At the r²SCAN+rVV10 level, Ru₂P₂Se (space group Pmn2₁, no. 31) shows a formation energy of -0.56 eV per atom.
At the r²SCAN level, ScTiFeCo₃GaAl (space group R3m, no. 160) shows a formation energy of -0.39 eV per atom.
According to r²SCAN, ScRhB (space group P2/m, no. 10) has a formation energy of -0.85 eV per atom.
At the r²SCAN level, ZrSi6 (space group Cmcm) shows a formation energy of -0.14 eV per atom.
At the r²SCAN+U+rVV10 level, ZrSnGeO₆ (space group P4₂nm, no. 102) shows a formation energy of -2.50 eV per atom.
According to r²SCAN+rVV10, Zn₂(CO₃)S (space group P2, no. 3) has a formation energy of -1.40 eV per atom.
At the r²SCAN level, Lu3Sc5Ni8 (space group Pm-3m) shows a formation energy of -0.44 eV per atom.
At the r²SCAN level, Ta₂VNi₆Ga₃ (space group Immm, no. 71) shows a formation energy of -0.34 eV per atom.